Computed values

crystal, space group, method, remark, formation enthalpy [eV atom⁻¹]
monoclinic Ca₂MnFe₃C₄, C2, PET-OMat-S (machine-learned potential), -, -0.2
Mg6AuBi2, P-62m, GGA-PBEsol, -, -0.3
tetragonal RhNi₂Al₃, P4/mmm, LDA, doubtful: it includes the strain energy of another functional's geometry, -0.8
orthorhombic Ga₂AlP₃, F222, GGA-PBEsol, -, -0.1
trigonal YZr₃Al₈, P3m1, TM, doubtful: it includes the strain energy of another functional's geometry, -0.6
trigonal Cd₂Hg₄S₅Te, P3, PET-OMat-S (machine-learned potential), -, -0.3
monoclinic BeAg₂SnTe₂S₂, C2, PET-OMat-S (machine-learned potential), -, -0.3
tetragonal Ti₃Nb₂C₂N₃, I4/mmm, PET-OMAD-S (machine-learned potential), -, -1.3
orthorhombic MoAl₃Cu₂, Imm2, PET-OMat-S (machine-learned potential), -, -0.2
monoclinic InGaAl₂Se₆, Cm, PBEsol+D3(BJ), doubtful: it includes the strain energy of another functional's geometry, -0.6
orthorhombic KNaPdS₂, Cmc2₁, LDA, doubtful: it includes the strain energy of another functional's geometry, -1.0
monoclinic HfTaNbWC₄, Cm, r2SCAN+SOC, doubtful: it includes the strain energy of another functional's geometry, -0.6